Simulation summary

bare C54-TiSi2(001), reaction Ru(chd)(CO)3 → Ru(chd)(CO)2* + CO* (with further changes of bonds; Ru(chd)(CO)3 = tricarbonyl(1,3-cyclohexadiene)ruthenium), 1.57 nm² cell
functional: r2SCAN+rVV10
remark: other bonds change too; the slab has a lower form
Ru-C distance at the transition state (a bond that the reaction breaks): 2.83 Å
lower bound on the transition state's imaginary frequency: 156 cm-1
zero-point correction to the transition-state energy (relative to the separated reactants): -0.05 eV